RPBE gives Mo at the Σ9 (221)[1-10] symmetric tilt boundary in face-centred cubic Rh (1.15 solute atoms per nm²) (remark: the same calculation in r2SCAN missed its lab check) a lowest segregation energy E_seg,min with respect to the most stable solute site in bulk Rh (negative if bound) of -0.15 eV.